First-principles data

* LuRhSn (space group P-62m), (10-10) surface, thickness t = 13.0 Å: hybrid DFT (HSE06) (remark: doubtful: it includes the strain energy of another functional's geometry) surface energy σ 1.48 J/m^2
* ErMn2Ge2 (space group I4/mmm), (100) surface, 7.8 Å film: PET-OMat-S (machine-learned potential) surface energy σ 1.62 J/m^2
* BaPdIn (space group P-62m), (10-10) surface, thickness t = 20.1 Å: SevenNet-0 (machine-learned potential) surface energy σ 0.30 J/m^2
* La2NiAgZn (space group P2_1/m), (010) surface, thickness t = 6.7 Å: hybrid DFT (HSE06) (remark: doubtful: it includes the strain energy of another functional's geometry) surface energy σ 0.95 J/m^2
* VNi2Al (space group Fm-3m), (110) surface, 6.1 Å film: DFT-PBEsol surface energy σ 2.20 J/m^2
* TaNbPd (space group P4/nmm), (100) surface, thickness t = 8.2 Å: hybrid DFT (HSE06) (remark: doubtful: it includes the strain energy of another functional's geometry) surface energy σ 2.64 J/m^2
* Mo2AlC (space group R3m), (11-20) surface, thickness t = 9.0 Å: DFT-PBEsol surface energy σ 2.76 J/m^2
* HfPdAgIn (space group F-43m), (110) surface, 9.3 Å film: DFT-PBEsol surface energy σ 1.51 J/m^2
* In4NP2As (space group Cm), (010) surface, thickness t = 6.0 Å: DFT-PBEsol surface energy σ 0.67 J/m^2
* IrB3 (space group P6_3/mmc), (11-20) surface, thickness t = 7.3 Å: hybrid DFT (HSE06) (remark: doubtful: it includes the strain energy of another functional's geometry) surface energy σ 2.09 J/m^2
* LaZnAsN (space group P6_3mc), (11-20) surface, thickness t = 8.0 Å: DFT (r2SCAN) surface energy σ 0.77 J/m^2
* SrSbS2I (space group P2_1/m), (110) surface, thickness t = 4.2 Å: hybrid DFT (HSE06) surface energy σ 0.12 J/m^2
* Be2HgZnS4 (space group Cm), (010) surface, thickness t = 9.2 Å: r²SCAN-L (remark: doubtful: it includes the strain energy of another functional's geometry) surface energy σ 0.25 J/m^2
* HfZrPd4In2 (space group P-6m2), (11-20) surface, thickness t = 4.5 Å: DFT-PBEsol surface energy σ 1.48 J/m^2
* FePt3Ga (space group C2/c), (010) surface, thickness t = 7.2 Å: hybrid DFT (HSE06) (remark: doubtful: it includes the strain energy of another functional's geometry) surface energy σ 1.90 J/m^2
* Ba3Au4Cu2 (space group C2/m), (001) surface, thickness t = 8.7 Å: DFT (r2SCAN) surface energy σ 0.52 J/m^2
* NdSeF (space group P4/nmm), (100) surface, 8.0 Å film: DFT-PBEsol surface energy σ 0.76 J/m^2
* La2YIn3Te6 (space group C2/m), (010) surface, 20.0 Å film: DFT-PBEsol surface energy σ 0.53 J/m^2
* Ni3Ga2Al (space group P4/mmm), (110) surface, thickness t = 8.1 Å: DFT-PBEsol surface energy σ 1.44 J/m^2
* CuBiO3 (space group P2_1/c), (001) surface, thickness t = 4.2 Å: DFT-PBEsol surface energy σ 0.36 J/m^2
* YGe3 (space group Cmcm), (100) surface, 6.0 Å film: DFT (r2SCAN) surface energy σ 1.25 J/m^2
* TaRu2Fe (space group Fm-3m), (110) surface, thickness t = 4.3 Å: DFT-PBEsol surface energy σ 2.65 J/m^2
* WPtAu (space group P4/nmm), (100) surface, 4.2 Å film: HSEsol (remark: doubtful: it includes the strain energy of another functional's geometry) surface energy σ 2.50 J/m^2
* Ba2Ag3Se2S2 (space group I4/mmm), (100) surface, thickness t = 4.8 Å: hybrid DFT (HSE06) (remark: doubtful: it includes the strain energy of another functional's geometry) surface energy σ 0.43 J/m^2